Computed values

Within GGA-PBE, PdNi6CuIn4 (space group Pmm2) is found to have a formation energy from the elements of -0.03 eV/atom. tetragonal Sr₂TiZrO₆ (space group P4/mmm, no. 123) was studied in SCAN (remark: doubtful: it includes the strain energy of another functional's geometry), where its formation energy from the elements equals -3.57 eV/atom. Within GGA-PBE, orthorhombic sodium metasilicate (Na₂SiO₃) (space group Cmc2₁, no. 36) (remark: doubtful: it includes the strain energy of another functional's geometry) is found to have a formation energy from the elements of -2.34 eV/atom. As measured, it has a formation enthalpy of -1528 kJ/mol (298.16 K, crystalline). trigonal RuRhCo₂ (space group P3m1, no. 156) was studied in LDA, where its formation energy from the elements equals 0.10 eV/atom. Within SCAN, hexagonal TaWCN (space group P6̄, no. 174) (remark: doubtful: it includes the strain energy of another functional's geometry) is found to have a formation energy from the elements of -0.44 eV/atom. Within RPBE, trigonal W₂Re₂S₅Se₃ (space group P3m1, no. 156) (remark: doubtful: it includes the strain energy of another functional's geometry) is found to have a formation energy from the elements of -0.34 eV/atom. Within PBE+D3(BJ), NbMoS2Se2 (space group Cm) is found to have a formation energy from the elements of -0.93 eV/atom. Within SCAN, rhombohedral Ta₅Ti₂C₆Si (space group R3m, no. 160) (remark: doubtful: it includes the strain energy of another functional's geometry) is found to have a formation energy from the elements of -0.68 eV/atom. Within GGA-PBE, orthorhombic TaNbP₂ (space group Imm2, no. 44) (remark: doubtful: it includes the strain energy of another functional's geometry) is found to have a formation energy from the elements of -1.00 eV/atom. hexagonal WHfSe₄ (space group P6̄m2, no. 187) was studied in r²SCAN (remark: doubtful: it includes the strain energy of another functional's geometry), where its formation energy from the elements equals -0.90 eV/atom. rutile-type zirconia (space group P4₂/mnm, no. 136) was studied in GGA-PBE (remark: doubtful: it includes the strain energy of another functional's geometry), where its formation energy from the elements equals -3.41 eV/atom. Experimentally, ZrO2 (phase not stated) has a formation enthalpy of -1098 kJ/mol (298.15 K). Within GGA-PBE, tetragonal CdHgTe₂ (space group P4̄m2, no. 115) is found to have a formation energy from the elements of -0.31 eV/atom. tetragonal GeSb₂S₄ (space group I4̄m2, no. 119) was studied in WC (remark: doubtful: it includes the strain energy of another functional's geometry), where its formation energy from the elements equals -0.20 eV/atom. Within GGA-PBE, orthorhombic MnCoPtNi (space group Pmmm, no. 47) is found to have a formation energy from the elements of -0.16 eV/atom. Within PBE+D3(BJ), orthorhombic SrPbPI (space group Pmm2, no. 25) is found to have a formation energy from the elements of -0.67 eV/atom. Hf2Se3Te (space group P-3m1) (P-3m1 order with 12% unlike pairs) was studied in PBE+D3(BJ), where its formation energy from the elements equals -1.20 eV/atom. cubic sodium trichloromercurate (NaHgCl₃) (space group Pm3̄m, no. 221) was studied in GGA-PBE, where its formation energy from the elements equals -0.91 eV/atom. monoclinic Li₃Co₂ZnO₆ (space group C2/m, no. 12) was studied in GGA-PBEsol, where its formation energy from the elements equals -1.57 eV/atom. TiRhCoAl (space group Pmmm) was studied in LAK (remark: doubtful: it includes the strain energy of another functional's geometry), where its formation energy from the elements equals -0.69 eV/atom. orthorhombic Al₄P₂AsSb (space group Pmm2, no. 25) was studied in LDA (remark: doubtful: it includes the strain energy of another functional's geometry), where its formation energy from the elements equals -0.42 eV/atom. Within GGA-PBEsol, TeSe (space group C2) (C2 order with 33% unlike pairs) is found to have a formation energy from the elements of 0.03 eV/atom. Within revTPSS, rock-salt ZrN (space group Fm-3m) is found to have a formation energy from the elements of -1.87 eV/atom. Experiment gives it a formation enthalpy of -365.5 kJ/mol (298 K). monoclinic BaCaZr₂O₆ (space group Pm, no. 6) was studied in LDA, where its formation energy from the elements equals -3.63 eV/atom. Within rev-vdW-DF2, Ge2S3Se (space group P3m1) is found to have a formation energy from the elements of -0.27 eV/atom. Within GGA-PBE, tetragonal Hf₄Zr₃C₃N₄ (space group I4mm, no. 107) is found to have a formation energy from the elements of -1.46 eV/atom. Within GGA-PBEsol, SnHg3Se2Te2 (space group C2/m) is found to have a formation energy from the elements of -0.17 eV/atom. Within r²SCAN, orthorhombic RuCo₂NiSi₈ (space group Pmmm, no. 47) is found to have a formation energy from the elements of -0.38 eV/atom. Within LDA, monoclinic Zn₂SiGeSb₄ (space group Pc, no. 7) is found to have a formation energy from the elements of 0.05 eV/atom. orthorhombic Pb₃ZrTi₂O₉ (space group Cmmm, no. 65) was studied in LDA, where its formation energy from the elements equals -2.71 eV/atom. Within GGA-PBEsol, hexagonal Ta₄Ru₂C₃N₃ (space group P6̄2m, no. 189) is found to have a formation energy from the elements of -0.49 eV/atom. Within GGA-PBE, tetragonal Ti₃Ga (space group P4/mmm, no. 123) is found to have a formation energy from the elements of -0.22 eV/atom. monoclinic In₂Ga₃B₃N₈ (space group Pm, no. 6) was studied in PET-OMAD-S (machine-learned potential), where its formation energy from the elements equals -0.29 eV/atom.